First-principles data

Formula, Symmetry, System, Theory, Remark, E_form [eV per atom]
monoclinic BiPSe3, No. 11, -, AM05, -, -0.16
trigonal ZrTaCSn, No. 156, "33% unlike-species pairs, P3m1 ordering", vdW-DF3-opt1, doubtful: it includes the strain energy of another functional's geometry, -0.66
Hf3RhCo2Al3, P-62m, -, r2SCAN-L, -, -0.64
CdHg2Zn2Te5, R3m, -, PBEsol, -, -0.27
orthorhombic CdZn2SSe2, No. 44, -, LDA, doubtful: it includes the strain energy of another functional's geometry, -0.67
ErZr4Fe5Sn5, R3m, -, PBE, -, -0.17
MgSn3S4, R-3m, -, vdW-DF2, -, -0.81
orthorhombic Au3TaSe4, No. 44, -, PET-OMat-S (machine-learned potential), doubtful: it relaxed to a cell whose proportions differ from the given one's by over 8%, -0.24
rhombohedral RuO3 (ruthenium trioxide), No. 167, -, PBEsol, -, -0.80
trigonal K2NaTa3O9, No. 164, -, PBEsol, -, -2.73
orthorhombic RuCo2NiIrAl5, No. 38, -, HSE06, -, -0.79
orthorhombic MgHg3Se2Te2, No. 65, -, r2SCAN, -, -0.29
CoCu3Al4, Cmmm, -, r2SCAN, -, -0.32
rhombohedral ordered In0.5Ga0.5Sb, No. 166, -, PBEsol, -, 0.02
cubic Li2CdSn, No. 225, -, PBEsol, -, -0.35
orthorhombic HfGe2SiO8, No. 59, -, GAM, doubtful: it includes the strain energy of another functional's geometry, -1.95